DFT results

We ran r²SCAN+rVV10 on the reaction N-H* + HfCp(NMe2)3 → N-Hf(NMe2)3* + CpH (first ligand exchange) on β-Si3N4(0001) with 6.0 NH2 and 6.0 NH per nm² (1.50 nm² cell) and found that its length of the newly formed Hf-N bond in the product is 2.06 angstrom.